Calculated properties

[r2SCAN meta-GGA] molybdenum [Im-3m], Cu_Mo–Cl_Mo defect pair, 108 sites, pair separation 2.98 Å, site-to-site distance 2.73 Å, zero shared host neighbours: V_rel(pair) − ΣV_rel(isolated defects) = 0.3 Å³, maximum host-atom displacement = 0.08 angstrom, q_Bader(Cu) = -0.37 e, shortest Cu-Mo interatomic distance = 2.73 angstrom, off-center displacement of Cu = 0.02 angstrom, q_Bader(Cl) = -0.78 e
[r2SCAN meta-GGA] Ru [P63/mmc], F-H pair (F off-centre on a vacant Ru site and interstitial H), 96-site supercell, 3.55 Å apart, sharing no host neighbours, F beside 3 Ru, H beside 6 Ru: V_rel(pair) − ΣV_rel(isolated defects) = -0.1 Å³, maximum host-atom displacement = 0.07 angstrom, q_Bader(F) = -0.68 e, shortest F-Ru interatomic distance = 2.16 angstrom, off-center displacement of F = 0.71 angstrom, q_Bader(H) = -0.21 e